compound, symmetry, theory, result
MgCo4O5, No. 156, PBE+U, net spin moment 0.00 Bohr magnetons per atom
hcp Pb, P63/mmc, WC, D(E) averaged from about 0.2 eV below to about 0.2 eV above EF 0.536 states/eV per atom